Simulation summary

Formula; System; Method; Remark; log10 of the uptake rate on TiN(100) over that on SiO2 at 350 °C
bare TiN(100) vs. a-SiO2, σ(OH) = 4.1 nm⁻²; initial uptake of dicarbonyl(cyclopentadienyl)(ethyl)ruthenium with no inhibitor, under 10 Pa of precursor; transition-state theory on rev-vdW-DF2//r²SCAN+rVV10 (no better than guessing on published processes); "this method missed its lab check on sticking probabilities; first steps on ideal surfaces, not a film's selectivity; one patch of a glass that a learned potential made; the slab has a lower form; this approach missed its lab check on selectivity; uptake on SiO2 is rough; uptake on TiN(100) may be too high"; 1.7